{"compound": "alpha-HfMo2O8", "method": "HSE06", "calculated minimum direct band gap [eV]": 4.76}